First-principles data

Q: What does PBEsol ΔSCF on r2SCAN+rVV10 geometries give for a surface O atom (bonded to 3 Zr, and to Si of the adsorbate; 0.9 Å below the adsorbate-free surface's top heavy atom) beside intact adsorbed SiF4 on hydroxylated monoclinic ZrO2 (-111) facet with 4.5 μ-OH groups per nm² (coverage 0.75 per nm²) (remark: its lab check passed, but had no case like this; a bond of the surface opens)?
A: The O 1s binding energy (referenced to the vacuum level of the adsorbate-free surface, calibrated to one measured line) is 535.35 eV and the O 1s binding energy shift relative to the substrate peak is 0.52 eV.

Task: estimate the r2SCAN+rVV10 result for the etch step (*C)3CH + H2O(g) + H2O(g) → (*C)3C(OH) + H2(g) + H2O(g) (H2O replacing H, with a second H2O as the proton's relay) on diamond(111), with one H on each top C atom (0.88 nm² cell).
Answer: Δμ_⊥ per cell (outward positive, post-step minus pre-step surface, any gas product gone) -0.06 e Å

Task: estimate the transition-state theory with Eckart tunneling on ωB97M-V//ωB97X-D3(BJ) result for the homogeneous gas-phase protolytic reaction between GeH2(OCH3)2 and CH3OH producing GeH(OCH3)3 and H2 (remark: this method missed its lab check on rates).
Answer: log10 of the fraction of collisions leading to reaction at 100 °C (high-pressure limit) -24.3, log10 of the fraction of collisions leading to reaction at 200 °C (high-pressure limit) -20.4, log10 of the fraction of collisions leading to reaction at 300 °C (high-pressure limit) -17.8 and log10 of the fraction of collisions leading to reaction at 400 °C (high-pressure limit) -15.9

Task: estimate the r2SCAN result for scandium trialuminide [Pm-3m] (L12 structure, in tension along [210], other stresses relaxed).
Answer: tensile stress (true) at 1% extension 1.90 GPa, tensile stress (true) at 2.5% extension 4.44 GPa, tensile stress (true) at 5% extension 7.70 GPa, tensile stress (true) at 7.5% extension 9.28 GPa, tensile stress (true) at 10% extension 10.5 GPa and tensile stress (true) at 12.5% extension 11.5 GPa

Task: estimate the G0W0@ωB97X-D3(BJ)//ωB97X-D3(BJ) result for gaseous Te(OMe)2 (name: dimethoxotellurium) (remark: not checked against measurements).
Answer: binding energy of occupied level 8, counted from the highest, with levels of like energy grouped 16.2 eV, binding energy of occupied level 9, counted from the highest, with levels of like energy grouped 19.5 eV, binding energy of occupied level 10, counted from the highest, with levels of like energy grouped 22.3 eV, binding energy of occupied level 11, counted from the highest, with levels of like energy grouped 22.6 eV and binding energy of occupied level 12, counted from the highest, with levels of like energy grouped 30.8 eV

Q: What does rev-vdW-DF2//r2SCAN+rVV10 give for ZnEt2 adsorbed on amorphous Si3N4 with 4.3 F and 4.3 NH per nm² (coverage 0.86 per nm², intact) (remark: not checked against measurements; one small patch, and a learned potential made the glass; the surface is metastable, as it has a lower form)?
A: The ΔE_ads (negative means binding) is -0.61 eV.

Q: What does transition-state theory on RPBE give for a single Co adatom on Cu(111) covered by one pseudomorphic Ir layer (remark: not checked against measurements; probably depends on the cell's size; the added element's arrangement is assumed; the prefactor is assumed, and may be tenfold off)?
A: The hopping rate per path in the easiest direction at 25 °C is 2.5e+08 s⁻¹, the hopping rate per path in the easiest direction at 100 °C is 2.4e+09 s⁻¹, the hopping rate per path in the easiest direction at 250 °C is 3.4e+10 s⁻¹ and the hopping rate per path in the easiest direction at 400 °C is 1.6e+11 s⁻¹.

Q: What does PBEsol give for polar orthorhombic (Pca21) HfO2 with Sn on 6.25% of the cation sites ((111) film at 0% biaxial strain, one quasi-random Hf30Sn2O64 cell, uniform polarization reversal with the polar and spacer layers swapping roles) (remark: not checked against measurements)?
A: The polarization switching barrier is 69.9 meV per formula unit, the energy of the switched state relative to the initial state, with the dopant sites unchanged is 0.0 meV per formula unit and the spontaneous polarization P_s (half the switched charge along c) is 52.9 μC cm⁻².

Q: What does transition-state theory on PBEsol give for a single Cr atom adsorbed at an A-type, square-microfaceted step of Ru(0001) (remark: the same calculation in r2SCAN+rVV10 missed its lab check on barriers; functionals disagree on its spin)?
A: The rate constant k(25 °C) per path for terrace hops is 1.1e+06 s⁻¹, the rate constant k(100 °C) per path for terrace hops is 2.7e+07 s⁻¹, the rate constant k(250 °C) per path for terrace hops is 1.1e+09 s⁻¹ and the rate constant k(400 °C) per path for terrace hops is 8.3e+09 s⁻¹.

Task: estimate the HSE06 on r2SCAN geometries result for As on Al's site at the As core of the 30° Shockley partial in aluminum arsenide [F-43m] (Burgers vector 1/6⟨112⟩, line along ⟨110⟩, glide plane (111), core structure: glide set, with its core atoms paired along the line, one defect per 16.1 Å of line) (remark: the same calculation in r2SCAN missed its lab check in Si).
Answer: binding energy to the dislocation (positive = attractive) for a mid-gap Fermi level, charge state 0 at the core and +1 in the bulk 0.74 eV, dislocation binding energy of the defect with charge +1, positive if attractive 0.09 eV and dislocation binding energy of the defect with charge 0, positive if attractive 0.82 eV

Q: What does HSE06 give for Cd on Mg's site in MgO [Fm-3m] (charge +1, spin 1/2, about D2h symmetry, nucleus: O with 5 Mg at 2.03 to 2.12 Å and 1 Cd at 2.22 Å, 3.08 Å from the atom with the most spin, mean of 2 alike)?
A: The ¹⁷O A-tensor eigenvalue of smallest magnitude is 5.97 MHz, the ¹⁷O principal hyperfine coupling constant (middle by magnitude) is 6.87 MHz, the ¹⁷O principal hyperfine coupling constant (largest in magnitude) is 6.89 MHz and the core contribution to the ¹⁷O Fermi contact term is -0.19 MHz.

Task: estimate the optB88-vdW on rev-vdW-DF2 geometries result for an ordered monolayer of the silanetriol C4H12O3Si (O-H* + R-Si(OH)3 → O-Si(OH)2R* + H2O, R = butyl) on hydroxylated monoclinic-phase HfO2 (-111) bearing 2.3/nm² terminal OH and 2.3/nm² bridging OH (remark: this kind of calculation missed its lab check; the silanes aren't cross-linked; at one density or more, protons moved, so the layer isn't quite the equation's product; at one density or more, includes a rearrangement of the surface).
Answer: grafting density that minimizes the energy per molecule (candidates 2.29 and 4.58) 2.29 molecules/nm²

Task: estimate the r2SCAN+rVV10 result for the band of the Si-O stretch of O bonded to Si and Zn (mixed with the Zn-O stretch of O bonded to Si and Zn; one mode per cell) at the reacting site before the step Zn-O-H* + Hf(NMe2)4 → Zn-O-Hf(NMe2)3* + HNMe2 (earlier: ZnMe2 binds at O-H and loses Me as CH4, then H2O replaces the grafted group's Me with OH, releasing CH4) on Q³ α-cristobalite SiO2(101) surface (4.9 SiOH nm⁻²) (1.6 nm² cell).
Answer: average bond length for the stretching mode 1.587 Å, Cartesian spring constant between the bonded atoms along the internuclear axis 32.7 eV/Å² and weight of the assigned motion in the band 78 %

Q: What does HISS give for a near-interface V_Si in the Hf0.5Zr0.5O2/SiO2/Si(001) gate stack (7.2 Å into the Si from interface 1, the upper (001) face of Si against SiO2, at a site bonded to 4 Si) (remark: one site in one model; shallow levels aren't counted; a nearby site is lower; a lower state of another sort isn't counted; the defect moves or rebonds away from this site)?
A: The stable charge state at the Si VBM is 1 e and the stable charge state at the Si CBM is -2 e.

Task: estimate the PBE0-D3(BJ)/SMD//B3LYP-D4 with no outer waters result for the aqueous conversion of [Ba(C2H5O7P2)(H2O)6]⁻ (distorted dodecahedral, singlet, ligand bound by 2 phosphoryl O, protonated at alcohol O and phosphoryl O) to [Ba(C2H5O7P2)(H2O)5]⁻ (dodecahedral, singlet, ligand bound by 3 phosphoryl O, protonated at alcohol O and phosphoryl O) (balanced by liquid water; ligand, in any protonation state: 1-hydroxyethane-1,1-diphosphonate) (remark: not checked against measurements).
Answer: standard Gibbs free energy change at 25 °C -6.7 kJ/mol

Task: estimate the HSE06 result for V_O defect in the interface region of SiO2 on Si(001) (3.1 Å into the amorphous SiO2 from interface 2, at a site bonded to 2 Si, Fermi level at the VBM of Si, against O2 molecules) (remark: one site in one model; the carrier is trapped on other atoms nearby; its rebonding leaves an atom further out short of a bond; the defect moves or rebonds away from this site; not checked against measurements).
Answer: formation energy, charge state +1 6.74 eV

Task: estimate the transition-state theory with Eckart tunneling on r2SCAN-D4//ωB97X-D3(BJ) result for the protolytic cleavage of a ligand from MoF6 by CH3C(O)OH yielding Mo(CH3C(O)O)F5 and HF in the gas phase (remark: the same calculation in ωB97M-V missed its lab check on rates).
Answer: log10 rate constant (cm3 molecule-1 s-1, 100 °C, high-P limit) -18.9, log10 rate constant (cm3 molecule-1 s-1, 200 °C, high-P limit) -17.9, log10 rate constant (cm3 molecule-1 s-1, 300 °C, high-P limit) -17.3 and log10 rate constant (cm3 molecule-1 s-1, 400 °C, high-P limit) -16.8

Task: estimate the PBEsol ΔSCF on r2SCAN+rVV10 geometries result for a C atom (bonded to 3 H and O) of intact adsorbed MeOH on bare wurtzite ZnO(10-10) (coverage 0.75 per nm²).
Answer: C 1s binding energy (referenced to the vacuum level of the adsorbate-free surface, calibrated to one measured line) 291.67 eV

Q: What does PBEsol on HSE06 geometries give for W on Hf's site next to a vacancy of Hf in HfZrO4 [Pc] (polar orthorhombic phase, Hf and Zr in alternate (001) planes, charge -1, spin 1/2, about C1 symmetry, nucleus: Hf with 7 O at 2.02 to 2.26 Å, 2.12 Å from the atom with the most spin) (remark: this charge is never the stable one; the isotropic part lacks core polarization)?
A: The ¹⁷⁷Hf Fermi contact hyperfine interaction is -18.9 MHz and the ¹⁷⁷Hf dipolar HFC A_dip (A∥ = A_iso + 2A_dip) is 1.20 MHz.

Task: estimate the rev-vdW-DF2 result for Si2Cl6 adsorbed on Si-terminated CoSi2(111) precovered with 1.8 PF3 per nm² (1.12 nm² cell) (remark: this method missed its lab check on clean surfaces).
Answer: binding energy to the surface (negative if bound) -0.61 eV and change in E_ads with respect to the pristine surface (positive = less strongly bound) -0.12 eV

Q: What does r2SCAN give for one additional C atom incorporated in an amorphous Ti47N33O20 matrix (in one cell, at the highest saddle of the easiest endless path, with nearby atoms N 1.38, Ti 1.97, Ti 1.98, Ti 2.02 Å away) (remark: a learned potential made the glass; no mode is imaginary here, as the unstable one also moves the host)?
A: The carbon vibrational wavenumber in the fixed host (lowest of three modes) is 186 cm^-1, the partial-Hessian vibrational frequency (only the C atom displaced, middle of three modes) is 760 cm^-1 and the ν_max of the three C modes (host fixed) is 956 cm^-1.

Q: What does r2SCAN give for interstitial Ir in a-SiCN:H with 21 at.% H (Fermi level at mid-gap) (remark: not checked against measurements; the glass is a bond-switching model; the guest binds to a flaw of the glass in some cells)?
A: The stable charge state q is 1 e.

Q: What does r2SCAN-D4/SMD//B3LYP-D4 give for the aqueous cleavage of the Si-O bond of Si(OSiH3)(OH)2-OSiH3 (a cluster model of SiO2) by H3PO4 with H3O⁺ (3 further explicit waters, etchant at 1 mol/L, its parts already together, an alternative to the lowest path found, associative path) (remark: this method missed its lab check)?
A: The overall free-energy barrier ΔG‡ (25 °C, largest climb from the reactants or any earlier minimum) is 76.8 kJ/mol.

Q: What does PBEsol give for the band of the O-H stretch of hydrogen-bonded OH bonded to Ga and Hf (one mode per cell) at the reacting site after the step O-HfCl3* + H2O → O-HfCl2(OH)* + HCl (earlier: HfCl4 binds at O-H and loses Cl as HCl) on amorphous InGaZnO4 with 6.9 OH per nm² (1.2 nm² cell) (remark: such values missed their lab check in r2SCAN+rVV10; one small patch, and a learned potential made the glass; other bonds also changed, which the equation doesn't show; the product may have lower forms)?
A: The ν̃_harm is 3200 cm^-1.

Q: What does r2SCAN give for MgZnO2 (Pmc21) with 6.25% of the Zn sites occupied by In (1.3×10²¹ cm⁻³) (ordered alloy, periodic array of neutral dopants, at the undoped r2SCAN lattice, no spin-orbit coupling) (remark: not checked against measurements)?
A: The VBM shift upon doping, with host-core alignment is -0.044 eV, the Bloch spectral weight of the VB edge is 95 %, the In contribution to the valence band maximum is 0.1 %, the dopant-induced CB edge shift (host-core reference) is -0.234 eV, the remaining spectral weight at the bottom of the conduction band is 96 % and the In share of the CB edge is 12 %.

Q: What does optB88-vdW on rev-vdW-DF2 geometries give for an ordered monolayer of the alcohol C4H10O (R-OH → RO* + ½ H2, R = butyl) on clean Al(111) (4.15 molecules per nm², 2 per cell) (remark: this kind of calculation missed its lab check; such changes were mostly too negative; noisy by about 0.05 eV; a thicker slab binds a little more weakly)?
A: The work function difference (coated minus uncoated) is -1.81 eV.

Task: estimate the ωB97X-D3(BJ) result for the product complex of the gas-phase ligand exchange Ni(acac)2 + SiH2I2 → Ni(acac)I + SiH2IOC(CH3)(CHC(CH3)(O)) (triplet; acac: acetylacetonate).
Answer: Ni-O bond length (bond that breaks during the reaction) 3.49 Å, Mayer bond order for the nickel–oxygen bond that undergoes cleavage in the reaction 0.00, Si-I bond length (bond that breaks during the reaction) 3.86 Å, Mayer bond order for the silicon–iodine bond that undergoes cleavage in the reaction 0.05, Ni-I bond distance (bond that forms during the reaction) 2.52 Å and MBO(Ni–I) for the bond formed during the reaction 0.84

Task: estimate the HSE06 on r2SCAN geometries result for an H atom (of a hydroxyl; nearest O at 1.027 and 1.52 Å; its O has Ga at 1.84 Å (which has 4 O), Ga at 1.89 Å (5 O)) at interstitial H (charge +1; as a hydroxyl; nearest metals Ga at 2.3 Å, Ga at 2.5 Å, In at 2.8 Å, Ga at 2.8 Å and In at 3.3 Å) in amorphous In-Ga-O with In:Ga = 1:5 (remark: such values missed their lab check, which had only other elements; a learned potential made the glass; includes a lasting rearrangement of the glass).
Answer: C_Q(²H) 0.139 MHz and quadrupolar asymmetry 0.20

Task: estimate the r2SCAN+rVV10 result for monoclinic (P21/c) HfO2 with Al on 6.25% of the cation sites and Mo on 3.12% of the cation sites (stress-free, one quasi-random Hf29Al2MoO64 cell) (remark: not checked against measurements).
Answer: ΔE relative to the polar Pca2_1 phase -40.3 meV per formula unit

Q: What does LDA + Kubo-Greenwood on PBEsol geometries give for randomly placed Zr atoms on Si sites in zirconium disilicide [Cmcm] (11.8 per 100 lattice sites, or 18% of the Si sites, atoms at rest, averaged over directions) (remark: the lattice partly rebuilt itself on relaxing; a cell changed shape, which a film might not allow)?
A: The residual resistivity ρ_0 is 197 micro-ohm cm and the ρ_res/c (c = defect concentration) is 17 μΩ cm per % of sites.

Q: What does RPBE//rev-vdW-DF2 give for the elementary step NH3(ads) + F(ads) → NH2(ads) + HF(ads) on D023-ZrAl3(110) (Al termination) (remark: not checked against measurements)?
A: The reaction energy with each species adsorbed separately is 0.99 eV.

Q: What does HSE06 give for Hf_{Al}-Ge_{Al} in w-aluminum nitride (charge -1, spin 1/2, about Cs symmetry, nucleus: Al with 4 N at 1.88 to 1.90 Å, 5.3 Å from the atom with the most spin, mean of 2 alike) (remark: the isotropic part lacks core polarization)?
A: The ²⁷Al Fermi contact coupling A_iso is 9.98 MHz and the axial part b of the aluminum-27 hyperfine interaction (A∥ = A_iso + 2b) is 0.73 MHz.